Relaxed structures from a DFT study of Zr substituting for Cu at the (101)[010] symmetric tilt grain boundary in θ-CuAl2

They can include metastable forms and reference structures, such as a clean host or a free molecule. Learned potentials proposed many of the starting structures, and made any amorphous part.

A slab (112 Al, 55 Cu and 1 Zr atoms), relaxed in r2SCAN with the first 28 atoms held:
168
Lattice="9.0021 -3.8423 0 6.0014 7.6847 0 0 0 38.04" pbc="T T F"
Cu 5.957 0.001 16.125
Cu 11.958 0.001 16.125
Cu 8.958 3.843 16.125
Cu 14.96 3.843 16.125
Al 8.061 -1.443 16.526
Al 5.061 2.399 16.526
Al 11.062 2.399 16.526
Al 8.061 6.241 16.526
Cu 6.03 -1.553 18.077
Al 4.078 0.04 18.078
Al 10.079 0.041 18.078
Al 1.004 0.894 18.084
Al 7.005 0.895 18.084
Cu 3.03 2.289 18.077
Cu 9.031 2.29 18.077
Al 7.079 3.883 18.078
Al 13.08 3.883 18.078
Al 4.005 4.737 18.084
Al 10.006 4.737 18.084
Cu 6.03 6.132 18.077
Al 8.042 -1.456 19.645
Al 5.041 2.386 19.645
Al 11.043 2.386 19.645
Al 8.042 6.228 19.645
Cu 5.951 -0.002 20.035
Cu 11.953 -0.001 20.035
Cu 8.952 3.841 20.035
Cu 14.954 3.84 20.035
Al 7.311 -2.097 6.499
Al 4.31 1.747 6.497
Al 10.311 1.746 6.498
Al 7.31 5.588 6.497
Cu 5.965 -0.024 6.762
Cu 11.966 -0.024 6.761
Cu 8.965 3.818 6.762
Cu 14.968 3.818 6.76
Al 3.986 -1.567 7.146
Al 9.988 -1.566 7.145
Al 6.987 2.276 7.146
Al 12.99 2.276 7.142
Al 2.005 -0.077 8.303
Al 8.007 -0.077 8.304
Al 5.005 3.766 8.304
Al 11.008 3.764 8.304
Cu 5.993 -1.618 8.653
Cu 2.991 2.224 8.652
Cu 8.994 2.224 8.653
Cu 5.993 6.066 8.653
Al 8.012 -3.143 9.006
Al 5.01 0.701 9.006
Al 11.012 0.701 9.006
Al 8.012 4.542 9.006
Al 3.952 -1.642 10.179
Al 9.952 -1.642 10.179
Al 6.952 2.2 10.18
Al 12.954 2.2 10.179
Cu 2.976 0.692 10.528
Cu 8.978 0.693 10.529
Cu 5.977 4.535 10.528
Cu 11.978 4.534 10.528
Al 6.942 -0.802 10.855
Al 3.941 3.041 10.854
Al 9.942 3.041 10.855
Al 6.941 6.883 10.855
Al 8.025 -3.154 12.045
Al 5.024 0.689 12.044
Al 11.026 0.688 12.043
Al 8.025 4.53 12.044
Cu 2.981 -0.81 12.396
Cu 8.982 -0.811 12.396
Cu 5.981 3.032 12.396
Cu 11.982 3.032 12.396
Al 2.023 1.539 12.721
Al 8.024 1.539 12.722
Al 5.024 5.381 12.72
Al 11.025 5.381 12.721
Al 6.939 -0.814 13.909
Al 3.938 3.028 13.909
Al 9.939 3.028 13.91
Al 6.939 6.871 13.91
Cu 8.981 -2.309 14.27
Cu 5.981 1.534 14.27
Cu 11.982 1.533 14.269
Cu 8.981 5.375 14.269
Al 3.948 0.021 14.591
Al 9.95 0.021 14.591
Al 6.948 3.864 14.592
Al 12.95 3.864 14.592
Al 2.082 1.532 15.72
Al 8.083 1.533 15.718
Al 5.081 5.376 15.72
Al 11.082 5.376 15.72
Al 5.081 5.374 20.45
Al 2.083 1.532 20.454
Al 8.077 1.535 20.451
Al 11.08 5.376 20.454
Al 3.949 0.029 21.589
Al 9.949 0.029 21.574
Al 6.944 3.869 21.581
Al 12.951 3.866 21.574
Cu 8.986 -2.306 21.888
Cu 5.984 1.531 21.901
Cu 11.984 1.528 21.892
Cu 8.977 5.378 21.895
Al 3.944 3.028 22.247
Al 9.939 3.027 22.246
Al 6.938 6.875 22.249
Al 6.947 -0.812 22.25
Al 2.034 1.54 23.445
Al 8.028 1.534 23.447
Al 5.027 5.37 23.442
Al 11.03 5.376 23.423
Cu 2.973 -0.811 23.781
Cu 9 -0.805 23.771
Cu 5.98 3.029 23.785
Cu 11.98 3.016 23.766
Al 8.033 -3.157 24.096
Al 5.009 0.696 24.13
Al 11.044 0.677 24.125
Al 8.024 4.527 24.121
Al 6.954 -0.792 25.258
Al 3.929 3.011 25.343
Al 9.951 3.033 25.315
Al 6.933 6.861 25.317
Cu 11.991 4.52 25.611
Cu 2.952 0.682 25.674
Cu 8.998 0.702 25.654
Cu 5.975 4.523 25.652
Al 3.94 -1.651 25.971
Al 9.948 -1.636 25.991
Al 6.96 2.189 26.008
Al 12.928 2.156 25.995
Al 8.061 -3.194 27.08
Al 4.986 0.73 27.162
Al 11.035 0.676 27.231
Al 8.079 4.524 27.153
Cu 5.988 -1.599 27.404
Cu 9.04 2.199 27.547
Cu 5.99 6.006 27.528
Cu 2.925 2.172 27.576
Al 8.07 -0.172 27.826
Al 2.014 -0.171 27.916
Al 4.988 3.658 27.866
Al 11.086 3.701 27.856
Al 7.027 2.232 29.033
Al 4.026 -1.623 29.104
Al 12.963 2.173 29.099
Al 9.878 -1.732 29.214
Cu 5.976 -0.067 29.291
Al 6.976 -2.425 29.436
Cu 9.094 3.719 29.446
Cu 2.945 3.658 29.475
Cu 5.933 7.504 29.454
Al 7.143 5.243 29.619
Al 3.883 1.267 29.822
Al 10.049 1.437 29.819
Al 8.024 -0.065 30.815
Al 5.009 3.599 30.827
Al 11.219 3.738 30.972
Al 1.898 -0.077 31.104
Cu 6.067 1.428 31.208
Cu 12.122 1.408 31.345
Cu 9.176 5.337 31.323
Al 5.566 -1.264 31.523
Al 10.571 -0.736 31.645
Al 7.658 3.336 31.582
Al 5.59 6.041 31.664
Zr 8.321 -2.694 31.818

A slab (112 Al, 55 Cu and 1 Zr atoms), relaxed in r2SCAN with the first 28 atoms held:
168
Lattice="9.0021 -3.8423 0 6.0014 7.6847 0 0 0 38.04" pbc="T T F"
Cu 5.957 0.001 16.125
Cu 11.958 0.001 16.125
Cu 8.958 3.843 16.125
Cu 14.96 3.843 16.125
Al 8.061 -1.443 16.526
Al 5.061 2.399 16.526
Al 11.062 2.399 16.526
Al 8.061 6.241 16.526
Cu 6.03 -1.553 18.077
Al 4.078 0.04 18.078
Al 10.079 0.041 18.078
Al 1.004 0.894 18.084
Al 7.005 0.895 18.084
Cu 3.03 2.289 18.077
Cu 9.031 2.29 18.077
Al 7.079 3.883 18.078
Al 13.08 3.883 18.078
Al 4.005 4.737 18.084
Al 10.006 4.737 18.084
Cu 6.03 6.132 18.077
Al 8.042 -1.456 19.645
Al 5.041 2.386 19.645
Al 11.043 2.386 19.645
Al 8.042 6.228 19.645
Cu 5.951 -0.002 20.035
Cu 11.953 -0.001 20.035
Cu 8.952 3.841 20.035
Cu 14.954 3.84 20.035
Al 10.969 3.63 5.769
Al 7.194 5.868 6.368
Al 6.836 -2.274 6.476
Al 4.22 1.83 6.524
Cu 8.721 4.032 6.497
Cu 5.861 0.06 6.71
Cu 8.831 -3.691 6.797
Al 3.925 -1.442 6.943
Cu 11.84 0.035 6.951
Al 6.904 2.344 7.087
Al 9.836 -1.412 7.236
Al 12.738 2.316 7.336
Zr 9.668 1.743 7.638
Al 7.731 -0.065 8.339
Al 1.936 -0.011 8.292
Al 5.01 3.782 8.286
Al 10.86 4.079 8.428
Cu 5.913 6.14 8.592
Cu 5.866 -1.489 8.709
Cu 2.998 2.169 8.691
Al 7.973 4.545 8.799
Al 7.911 -3.018 8.994
Al 5.014 0.784 9.061
Al 11.367 0.563 9.423
Al 7.121 2.244 10.057
Al 9.931 -1.726 10.204
Al 9.867 6.025 10.194
Al 13.108 2.368 10.302
Cu 9.05 0.684 10.392
Cu 6.046 4.543 10.477
Cu 2.963 0.648 10.555
Cu 11.971 4.618 10.598
Al 9.995 2.951 10.684
Al 6.947 -0.756 10.905
Al 4.019 2.97 10.908
Al 6.944 6.858 10.863
Al 8.106 4.462 11.992
Al 8.033 -3.137 12.063
Al 5.023 0.663 12.077
Al 11.051 0.67 12.116
Cu 2.979 -0.852 12.417
Cu 9.011 -0.786 12.365
Cu 6.025 3.029 12.354
Cu 11.964 3.031 12.403
Al 8.055 1.538 12.646
Al 2.031 1.504 12.748
Al 5.07 5.373 12.741
Al 11.028 5.378 12.767
Al 6.966 -0.794 13.915
Al 3.963 3.02 13.91
Al 9.938 3.008 13.915
Al 6.943 6.869 13.92
Cu 8.985 -2.301 14.263
Cu 6 1.541 14.26
Cu 12.005 1.531 14.276
Cu 8.983 5.354 14.278
Al 3.951 0.017 14.596
Al 9.944 0.027 14.603
Al 6.957 3.861 14.569
Al 12.957 3.867 14.593
Al 2.08 1.533 15.72
Al 8.083 1.536 15.723
Al 5.095 5.371 15.725
Al 11.09 5.37 15.723
Al 8.081 1.534 20.448
Al 5.079 5.378 20.449
Al 2.077 1.536 20.45
Al 11.081 5.376 20.451
Al 3.945 0.029 21.572
Al 9.947 0.029 21.575
Al 6.945 3.873 21.572
Al 12.947 3.872 21.575
Cu 8.983 -2.309 21.893
Cu 5.983 1.535 21.891
Cu 11.983 1.535 21.892
Cu 8.983 5.376 21.893
Al 6.943 -0.812 22.248
Al 3.942 3.031 22.248
Al 9.943 3.031 22.25
Al 6.943 6.872 22.249
Al 2.034 1.532 23.432
Al 8.036 1.533 23.433
Al 5.036 5.376 23.432
Al 11.038 5.375 23.432
Cu 2.99 -0.814 23.773
Cu 8.99 -0.814 23.774
Cu 5.987 3.029 23.773
Cu 11.991 3.028 23.774
Al 8.036 -3.156 24.119
Al 5.036 0.687 24.119
Al 11.037 0.687 24.12
Al 8.036 4.529 24.119
Al 6.952 -0.808 25.309
Al 3.95 3.035 25.308
Al 9.952 3.035 25.309
Al 6.952 6.876 25.308
Cu 2.988 0.691 25.636
Cu 8.99 0.691 25.636
Cu 5.99 4.533 25.636
Cu 11.991 4.533 25.637
Al 3.953 -1.653 25.985
Al 9.955 -1.652 25.985
Al 6.954 2.19 25.985
Al 12.955 2.19 25.985
Al 8.042 -3.146 27.164
Al 5.041 0.697 27.165
Al 11.043 0.696 27.166
Al 8.041 4.538 27.165
Cu 6.004 -1.654 27.504
Cu 3.004 2.188 27.504
Cu 9.006 2.188 27.505
Cu 6.004 6.03 27.504
Al 2.036 -0.154 27.847
Al 8.037 -0.154 27.846
Al 5.037 3.688 27.847
Al 11.038 3.688 27.847
Al 3.977 -1.653 29.031
Al 9.978 -1.653 29.03
Al 6.977 2.189 29.03
Al 12.979 2.188 29.03
Cu 5.993 -0.125 29.369
Cu 2.992 3.718 29.37
Cu 8.993 3.718 29.37
Cu 5.992 7.56 29.369
Al 6.975 -2.429 29.729
Al 3.975 1.413 29.729
Al 9.977 1.414 29.729
Al 6.976 5.255 29.729
Al 1.996 -0.081 30.881
Al 7.997 -0.079 30.882
Al 4.998 3.762 30.881
Al 10.998 3.762 30.884
Cu 9.02 -2.378 31.264
Cu 6.019 1.464 31.265
Cu 12.021 1.464 31.265
Cu 9.021 5.306 31.266
Al 4.676 -0.603 31.531
Al 10.674 -0.6 31.53
Al 7.677 3.238 31.53
Al 13.677 3.24 31.528

A slab (112 Al and 56 Cu atoms), relaxed in r2SCAN with the first 28 atoms held:
168
Lattice="9.0021 -3.8423 0 6.0014 7.6847 0 0 0 38.04" pbc="T T F"
Cu 5.957 0.001 16.125
Cu 11.958 0.001 16.125
Cu 8.958 3.843 16.125
Cu 14.96 3.843 16.125
Al 8.061 -1.443 16.526
Al 5.061 2.399 16.526
Al 11.062 2.399 16.526
Al 8.061 6.241 16.526
Cu 6.03 -1.553 18.077
Al 4.078 0.04 18.078
Al 10.079 0.041 18.078
Al 1.004 0.894 18.084
Al 7.005 0.895 18.084
Cu 3.03 2.289 18.077
Cu 9.031 2.29 18.077
Al 7.079 3.883 18.078
Al 13.08 3.883 18.078
Al 4.005 4.737 18.084
Al 10.006 4.737 18.084
Cu 6.03 6.132 18.077
Al 8.042 -1.456 19.645
Al 5.041 2.386 19.645
Al 11.043 2.386 19.645
Al 8.042 6.228 19.645
Cu 5.951 -0.002 20.035
Cu 11.953 -0.001 20.035
Cu 8.952 3.841 20.035
Cu 14.954 3.84 20.035
Al 10.964 2.531 5.977
Al 6.689 -2.73 6.472
Al 4.353 1.889 6.507
Al 7.321 5.564 6.534
Cu 11.882 0.194 6.731
Cu 9.055 -3.738 6.771
Cu 5.879 -0.1 6.766
Cu 8.967 3.643 6.839
Cu 9.29 1.028 6.872
Al 13.278 2.279 7.031
Al 9.975 5.96 7.139
Al 9.977 -1.474 7.152
Al 7.004 2.216 7.256
Al 2.093 -0.038 8.256
Al 5.033 3.817 8.32
Al 7.893 -0.137 8.448
Al 10.989 3.686 8.434
Cu 3.027 2.313 8.617
Cu 5.973 -1.646 8.674
Cu 6.058 6.121 8.683
Al 8.022 -3.103 8.989
Al 5.022 0.723 8.989
Al 10.919 0.809 8.95
Al 8.033 4.489 9.003
Al 3.95 -1.642 10.171
Al 9.976 -1.585 10.152
Al 7.012 2.201 10.195
Al 12.965 2.203 10.187
Cu 2.984 0.73 10.498
Cu 8.983 0.731 10.514
Cu 6.01 4.551 10.534
Cu 11.992 4.53 10.565
Al 3.955 3.086 10.842
Al 6.939 -0.809 10.911
Al 9.946 2.988 10.853
Al 6.973 6.906 10.861
Al 5.033 0.716 12.02
Al 11.029 0.689 12.048
Al 8.046 4.529 12.045
Al 8.038 -3.165 12.057
Cu 3.008 -0.802 12.379
Cu 8.996 -0.813 12.391
Cu 5.986 3.043 12.398
Cu 11.99 3.022 12.419
Al 2.035 1.541 12.711
Al 8.031 1.539 12.721
Al 5.033 5.383 12.733
Al 11.027 5.374 12.734
Al 6.95 -0.814 13.921
Al 3.943 3.032 13.907
Al 9.937 3.03 13.909
Al 6.959 6.881 13.905
Cu 8.992 -2.309 14.271
Cu 5.987 1.537 14.27
Cu 11.985 1.533 14.283
Cu 8.984 5.382 14.272
Al 3.955 0.027 14.581
Al 9.954 0.018 14.593
Al 6.949 3.868 14.594
Al 12.953 3.867 14.596
Al 2.087 1.53 15.722
Al 8.086 1.53 15.721
Al 5.086 5.376 15.727
Al 11.083 5.378 15.717
Al 8.082 1.533 20.449
Al 5.078 5.376 20.448
Al 11.082 5.376 20.45
Al 2.078 1.535 20.45
Al 3.945 0.03 21.574
Al 9.948 0.028 21.576
Al 6.945 3.872 21.575
Al 12.949 3.871 21.576
Cu 8.983 -2.309 21.894
Cu 5.983 1.533 21.892
Cu 11.984 1.534 21.893
Cu 8.983 5.376 21.892
Al 6.944 -0.812 22.248
Al 3.943 3.03 22.248
Al 9.944 3.031 22.249
Al 6.944 6.873 22.248
Al 2.035 1.533 23.432
Al 8.036 1.532 23.433
Al 5.037 5.375 23.432
Al 11.038 5.374 23.432
Cu 2.99 -0.814 23.774
Cu 8.99 -0.814 23.775
Cu 5.989 3.028 23.774
Cu 11.991 3.028 23.774
Al 8.039 -3.157 24.122
Al 5.037 0.686 24.121
Al 11.038 0.685 24.121
Al 8.037 4.528 24.12
Al 6.953 -0.808 25.311
Al 3.952 3.035 25.31
Al 9.954 3.034 25.31
Al 6.954 6.875 25.31
Cu 2.99 0.691 25.637
Cu 8.992 0.691 25.638
Cu 5.991 4.533 25.638
Cu 11.993 4.532 25.637
Al 3.955 -1.653 25.986
Al 9.957 -1.652 25.985
Al 6.956 2.19 25.985
Al 12.957 2.189 25.986
Al 8.044 -3.147 27.165
Al 5.044 0.696 27.165
Al 11.044 0.695 27.166
Al 8.044 4.539 27.165
Cu 6.006 -1.655 27.505
Cu 3.006 2.187 27.506
Cu 9.007 2.188 27.506
Cu 6.006 6.029 27.506
Al 2.037 -0.155 27.847
Al 8.039 -0.154 27.848
Al 5.038 3.687 27.848
Al 11.04 3.688 27.849
Al 3.979 -1.653 29.032
Al 9.98 -1.654 29.03
Al 6.979 2.189 29.032
Al 12.98 2.188 29.03
Cu 5.994 -0.124 29.371
Cu 2.993 3.717 29.371
Cu 8.995 3.718 29.37
Cu 5.994 7.56 29.37
Al 6.977 -2.43 29.73
Al 3.978 1.414 29.73
Al 9.978 1.413 29.731
Al 6.978 5.256 29.731
Al 1.998 -0.079 30.884
Al 8 -0.08 30.882
Al 4.999 3.763 30.884
Al 11 3.761 30.885
Cu 9.022 -2.378 31.265
Cu 6.022 1.465 31.266
Cu 12.023 1.464 31.266
Cu 9.023 5.307 31.266
Al 4.677 -0.601 31.531
Al 10.677 -0.603 31.531
Al 7.679 3.24 31.53
Al 13.681 3.237 31.529
